First-principles data

We ran RPBE on rescaled PBEsol geometries on the (021) surface plane of NiSi2 (nickel disilicide) (fluorite structure, unreconstructed, vicinal to (111), terraces terminated by a complete Si-Ni-Si trilayer, most stable edge termination in PBEsol at mid-range chemical potentials, lowest-coordinated atom 6-fold Si, Si excess of 1 per period relative to bulk plus terraces) (remark: not checked against measurements) and found that its workfunction is 4.72 eV.